{"compound": "C12H34Gd2N2O26P4", "space_group": "P-1", "method": "r2SCAN+rVV10", "O 2p electron count per atom (filled states)": 4.9, "occupied O 2p band centre relative to the VBM [eV]": -3.07}
{"compound": "NiCaAs2", "space_group": "Cmcm", "method": "DFT-r2SCAN", "Ni 3d electron count per atom (filled states)": 8.9, "occupied Ni 3d band centre relative to EF [eV]": -2.29, "As 4s electron count per atom (filled states)": 1.8, "occupied As 4s band centre relative to EF [eV]": -11.44, "As 4p electron count per atom (filled states)": 3.9, "occupied As 4p band centre relative to EF [eV]": -3.77}
{"compound": "NdPd2As2", "space_group": "I4/mmm", "method": "DFT-r2SCAN", "Nd 5d electron count per atom (filled states)": 2.1, "occupied Nd 5d band centre relative to EF [eV]": -2.87, "Pd 4d electron count per atom (filled states)": 9.3, "occupied Pd 4d band centre relative to EF [eV]": -3.49, "As 4s electron count per atom (filled states)": 1.6, "occupied As 4s band centre relative to EF [eV]": -12.05}
{"compound": "Cr3MnLi4O8", "space_group": "C2/m", "method": "r2SCAN+U", "Mn 3d electron count per atom (filled states)": 5.0, "occupied Mn 3d band centre relative to the VBM [eV]": -4.06, "Cr 3d electron count per atom (filled states)": 4.1, "occupied Cr 3d band centre relative to the VBM [eV]": -2.71, "O 2p electron count per atom (filled states)": 5.1, "occupied O 2p band centre relative to the VBM [eV]": -3.95}
{"compound": "TiCo4Zn", "space_group": "F-43m", "method": "DFT-r2SCAN", "Ti 3d electron count per atom (filled states)": 3.0, "occupied Ti 3d band centre relative to EF [eV]": -2.26, "Co 3d electron count per atom (filled states)": 7.8, "occupied Co 3d band centre relative to EF [eV]": -2.90, "Zn 3d electron count per atom (filled states)": 10, "occupied Zn 3d band centre relative to EF [eV]": -7.45}
{"compound": "Sr8NiRh2", "space_group": "P-1", "method": "DFT-r2SCAN", "Ni 3d electron count per atom (filled states)": 9.3, "occupied Ni 3d band centre relative to EF [eV]": -1.24, "Rh 4d electron count per atom (filled states)": 9.0, "occupied Rh 4d band centre relative to EF [eV]": -1.62}
{"compound": "Zn2Ir2Co2ZrHf", "space_group": "P-4m2", "method": "DFT-r2SCAN", "Hf 5d electron count per atom (filled states)": 3.3, "occupied Hf 5d band centre relative to EF [eV]": -2.85, "Zr 4d electron count per atom (filled states)": 3.3, "occupied Zr 4d band centre relative to EF [eV]": -2.75, "Co 3d electron count per atom (filled states)": 7.9, "occupied Co 3d band centre relative to EF [eV]": -1.74}
{"compound": "La2NiCu3Ge4", "space_group": "P-4m2", "method": "DFT-r2SCAN", "Cu 3d electron count per atom (filled states)": 9.7, "occupied Cu 3d band centre relative to EF [eV]": -3.52, "Ge 4s electron count per atom (filled states)": 1.5, "occupied Ge 4s band centre relative to EF [eV]": -8.66, "Ge 4p electron count per atom (filled states)": 3.1, "occupied Ge 4p band centre relative to EF [eV]": -3.06}